Computed values

r²SCAN shifted to the HSE06 gap predicts that Be2Pm2GeO7 (P-421m) has a refractive index extrapolated to infinite wavelength of 1.85, an optical dielectric constant of 3.42, an index of refraction at 589 nm of 1.87, a Δn (long-wavelength limit) of 0.032, a birefringence (λ = 589 nm) of 0.034 and an Abbe value of 54.

r²SCAN shifted to the HSE06 gap gives neodymium pyrosilicate (Nd2Si2O7) (P21/c) a refractive index extrapolated to infinite wavelength of 1.81, an optical dielectric constant of 3.28, an index of refraction at 589 nm of 1.83, a Δn (long-wavelength limit) of 0.027, a birefringence (λ = 589 nm) of 0.028 and an Abbe value of 60.

r²SCAN+rVV10 shifted to the HSE06 gap predicts that C9H15ClN2O3 (P21) has a refractive index extrapolated to infinite wavelength of 1.67, an optical dielectric constant of 2.77, an index of refraction at 589 nm of 1.70, a Δn (long-wavelength limit) of 0.175, a birefringence (λ = 589 nm) of 0.196 and an Abbe value of 31.

r²SCAN shifted to the HSE06 gap predicts that copper indium disulfide (CuInS2) (R3m) has a refractive index extrapolated to infinite wavelength of 2.89, an optical dielectric constant of 8.36, an index of refraction at 589 nm of 3.11, a Δn (long-wavelength limit) of 0.051, a birefringence (λ = 589 nm) of 0.035 and a direct absorption onset at α = 1 μm⁻¹ of 1.21 eV. Measurements on CuInS2 (I-42d) find a size of the birefringence of 0.0082 (ne < no). Measurements on CuInS2 (chalcopyrite, I-42d) find a refractive index of 2.6 and an electronic permittivity of 6.3 (from refractive index squared).

r²SCAN+rVV10 shifted to the HSE06 gap predicts that AlGa2Sb3 (I-4m2) has a refractive index extrapolated to infinite wavelength of 3.49, an optical dielectric constant of 12.2, an index of refraction at 589 nm of 4.54, a Δn (long-wavelength limit) of 0.000, a birefringence (λ = 589 nm) of 0.007 and a direct absorption onset at α = 1 μm⁻¹ of 1.25 eV.

r²SCAN shifted to the HSE06 gap gives NpGaPbO5 (C2/c) a refractive index extrapolated to infinite wavelength of 2.06, an optical dielectric constant of 4.23, an index of refraction at 589 nm of 2.11, a Δn (long-wavelength limit) of 0.073, a birefringence (λ = 589 nm) of 0.081 and an Abbe value of 22.

r²SCAN+rVV10 shifted to the HSE06 gap predicts that TaNaK2Te4 (I-42m) has a refractive index extrapolated to infinite wavelength of 2.51, an optical dielectric constant of 6.32, an index of refraction at 589 nm of 3.05, a Δn (long-wavelength limit) of 0.019, a birefringence (λ = 589 nm) of 0.071 and a direct absorption onset at α = 1 μm⁻¹ of 1.73 eV.

r²SCAN+rVV10 shifted to the HSE06 gap gives Ga2LiNaCl8 (I-4m2) a refractive index extrapolated to infinite wavelength of 1.68, an optical dielectric constant of 2.82, an index of refraction at 589 nm of 1.70, a Δn (long-wavelength limit) of 0.053, a birefringence (λ = 589 nm) of 0.057 and an Abbe value of 43.

r²SCAN+rVV10 shifted to the HSE06 gap gives BiCeK2S4 (P2/m) a refractive index extrapolated to infinite wavelength of 2.21, an optical dielectric constant of 4.88, an index of refraction at 589 nm of 2.29, a Δn (long-wavelength limit) of 0.156, a birefringence (λ = 589 nm) of 0.186 and an Abbe value of 20.

r²SCAN+U shifted to the HSE06 gap gives Mo2Ca3Si3O12 (Ia-3d) a refractive index extrapolated to infinite wavelength of 1.89, an optical dielectric constant of 3.57, an index of refraction at 589 nm of 1.92, an Abbe value of 38, a direct absorption onset at α = 1 μm⁻¹ of 3.93 eV and a calculated absorption edge offset above E_g of 0.54 eV.

r²SCAN+rVV10 shifted to the HSE06 gap predicts that GaInSe3 (P21/m) has a refractive index extrapolated to infinite wavelength of 2.72, an optical dielectric constant of 7.40, an index of refraction at 589 nm of 3.06, a Δn (long-wavelength limit) of 0.157, a birefringence (λ = 589 nm) of 0.169 and a direct absorption onset at α = 1 μm⁻¹ of 2.31 eV.

r²SCAN+rVV10 shifted to the HSE06 gap predicts that MgCuCl4 (P21/c) has a refractive index extrapolated to infinite wavelength of 1.86, an optical dielectric constant of 3.44, an index of refraction at 589 nm of 1.93, a Δn (long-wavelength limit) of 0.082, a birefringence (λ = 589 nm) of 0.094 and an Abbe value of 10.

r²SCAN+U shifted to the HSE06 gap predicts that GaCo2AgF8 (C2/m) has a refractive index extrapolated to infinite wavelength of 1.55, an optical dielectric constant of 2.40, an index of refraction at 589 nm of 1.56, a Δn (long-wavelength limit) of 0.024, a birefringence (λ = 589 nm) of 0.025 and an Abbe value of 52.

r²SCAN shifted to the HSE06 gap+SOC gives Cs2PoI6 (Fm-3m) a refractive index extrapolated to infinite wavelength of 2.49, an optical dielectric constant of 6.21, an index of refraction at 589 nm of 3.32, a direct absorption onset at α = 1 μm⁻¹ of 1.63 eV, a calculated absorption edge offset above E_g of 0.07 eV and a direct absorption onset at α = 10 μm⁻¹ of 1.91 eV.

r²SCAN+U+rVV10 shifted to the HSE06 gap gives NH4VO(PO4)·H2O (P21) a refractive index extrapolated to infinite wavelength of 1.68, an optical dielectric constant of 2.82, an index of refraction at 589 nm of 1.70, a Δn (long-wavelength limit) of 0.151, a birefringence (λ = 589 nm) of 0.162 and an Abbe value of 44.

r²SCAN shifted to the HSE06 gap predicts that V2MgCuO7 (P2/c) has a refractive index extrapolated to infinite wavelength of 2.04, an optical dielectric constant of 4.16, an index of refraction at 589 nm of 2.11, a Δn (long-wavelength limit) of 0.206, a birefringence (λ = 589 nm) of 0.241 and an Abbe value of 21.

r²SCAN+U shifted to the HSE06 gap gives Rb2UI4Br2 (C2/m) a refractive index extrapolated to infinite wavelength of 1.89, an optical dielectric constant of 3.59, an index of refraction at 589 nm of 1.97, a Δn (long-wavelength limit) of 0.063, a birefringence (λ = 589 nm) of 0.087 and a direct absorption onset at α = 1 μm⁻¹ of 2.73 eV.

r²SCAN shifted to the HSE06 gap predicts that Np2BaNa2O7 (I4/mmm) has a refractive index extrapolated to infinite wavelength of 2.00, an optical dielectric constant of 4.00, an index of refraction at 589 nm of 2.07, a Δn (long-wavelength limit) of 0.027, a birefringence (λ = 589 nm) of 0.060 and a direct absorption onset at α = 1 μm⁻¹ of 2.97 eV.

r²SCAN shifted to the HSE06 gap predicts that CsCrTeO6 (P312) has a refractive index extrapolated to infinite wavelength of 1.97, an optical dielectric constant of 3.89, an index of refraction at 589 nm of 2.07, a Δn (long-wavelength limit) of 0.126, a birefringence (λ = 589 nm) of 0.176 and a direct absorption onset at α = 1 μm⁻¹ of 2.73 eV.

r²SCAN shifted to the HSE06 gap predicts that YSrON (Pbcm) has a refractive index extrapolated to infinite wavelength of 2.12, an optical dielectric constant of 4.50, an index of refraction at 589 nm of 2.25, a Δn (long-wavelength limit) of 0.045, a birefringence (λ = 589 nm) of 0.115 and a direct absorption onset at α = 1 μm⁻¹ of 2.48 eV.

r²SCAN+rVV10 shifted to the HSE06 gap predicts that NpOBr (P4/nmm) has a refractive index extrapolated to infinite wavelength of 2.22, an optical dielectric constant of 4.95, an index of refraction at 589 nm of 2.33, a Δn (long-wavelength limit) of 0.110, a birefringence (λ = 589 nm) of 0.171 and an Abbe value of 11.

r²SCAN shifted to the HSE06 gap gives Cd2Os2O7 (Fd-3m) a refractive index extrapolated to infinite wavelength of 3.07, an optical dielectric constant of 9.45, an index of refraction at 589 nm of 4.29, a direct absorption onset at α = 1 μm⁻¹ of 1.88 eV, a calculated absorption edge offset above E_g of 0.30 eV and a direct absorption onset at α = 10 μm⁻¹ of 1.98 eV.

r²SCAN+rVV10 shifted to the HSE06 gap predicts that Pu2BiCs3Te6 (C2/m) has a refractive index extrapolated to infinite wavelength of 2.49, an optical dielectric constant of 6.19, an index of refraction at 589 nm of 2.70, a Δn (long-wavelength limit) of 0.183, a birefringence (λ = 589 nm) of 0.285 and a direct absorption onset at α = 1 μm⁻¹ of 2.45 eV.

r²SCAN shifted to the HSE06 gap gives PuBe2CsF8 (R32) a refractive index extrapolated to infinite wavelength of 1.42, an optical dielectric constant of 2.01, an index of refraction at 589 nm of 1.42, a Δn (long-wavelength limit) of 0.002, a birefringence (λ = 589 nm) of 0.002 and an Abbe value of 92.

r²SCAN+rVV10 shifted to the HSE06 gap predicts that Pt2CoCs2Se4 (Fmmm) has a refractive index extrapolated to infinite wavelength of 2.57, an optical dielectric constant of 6.58, an index of refraction at 589 nm of 2.95, a Δn (long-wavelength limit) of 0.191, a birefringence (λ = 589 nm) of 0.242 and a direct absorption onset at α = 1 μm⁻¹ of 2.01 eV.

r²SCAN shifted to the HSE06 gap gives K2CeCu2S4 (C2/m) a refractive index extrapolated to infinite wavelength of 2.51, an optical dielectric constant of 6.29, an index of refraction at 589 nm of 3.05, a Δn (long-wavelength limit) of 0.564, a birefringence (λ = 589 nm) of 1.347 and a direct absorption onset at α = 1 μm⁻¹ of 1.50 eV.

r²SCAN+rVV10 shifted to the HSE06 gap predicts that EuK2SiSe5 (P21/c) has a refractive index extrapolated to infinite wavelength of 2.31, an optical dielectric constant of 5.34, an index of refraction at 589 nm of 2.80, a Δn (long-wavelength limit) of 0.426, a birefringence (λ = 589 nm) of 0.631 and a direct absorption onset at α = 1 μm⁻¹ of 2.01 eV.

r²SCAN+rVV10 shifted to the HSE06 gap gives C2H9GaN2 (Cc) a refractive index extrapolated to infinite wavelength of 1.63, an optical dielectric constant of 2.66, an index of refraction at 589 nm of 1.65, a Δn (long-wavelength limit) of 0.017, a birefringence (λ = 589 nm) of 0.018 and an Abbe value of 46.

r²SCAN shifted to the HSE06 gap predicts that ReLi2H9 (Cm) has a refractive index extrapolated to infinite wavelength of 1.86, an optical dielectric constant of 3.45, an index of refraction at 589 nm of 1.89, a Δn (long-wavelength limit) of 0.033, a birefringence (λ = 589 nm) of 0.036 and an Abbe value of 38.

r²SCAN shifted to the HSE06 gap predicts that Ga3NaO2F6 (P-3m1) has a refractive index extrapolated to infinite wavelength of 1.50, an optical dielectric constant of 2.25, an index of refraction at 589 nm of 1.51, a Δn (long-wavelength limit) of 0.053, a birefringence (λ = 589 nm) of 0.055 and an Abbe value of 75.

r²SCAN+rVV10 shifted to the HSE06 gap predicts that YLiRb2Br6 elpasolite has a refractive index extrapolated to infinite wavelength of 1.78, an optical dielectric constant of 3.16, an index of refraction at 589 nm of 1.81, an Abbe value of 31, a direct absorption onset at α = 1 μm⁻¹ of 5.43 eV and a calculated absorption edge offset above E_g of 0.15 eV.

r²SCAN shifted to the HSE06 gap predicts that Pt2Cm2O7 (Fd-3m) has a refractive index extrapolated to infinite wavelength of 2.50, an optical dielectric constant of 6.27, an index of refraction at 589 nm of 2.64, a direct absorption onset at α = 1 μm⁻¹ of 2.90 eV, a calculated absorption edge offset above E_g of 0.41 eV and a direct absorption onset at α = 10 μm⁻¹ of 3.41 eV.